Within a mean-field microkinetic model on RPBE//rev-vdW-DF2 (worse than guessing on published processes), the CpIr(CO)2/purge/CH₃OH/purge sequence for thermal Ir ALD on Ir(100) (doses: 10 Pa for 2 s then 100 Pa for 10 s, with 5 s purges) (remark: this model missed its lab check; the precursor already loosens a ligand as it lands; the model has no sink for the precursor's carbon, so any that stays limits growth; no growth of Ir, with solid C favoured; that may be false, as this functional puts deposition too far uphill; not yet steady) is found to have a net growth per cycle (GPC) of Ir at 300 °C of 0.00 atoms/nm².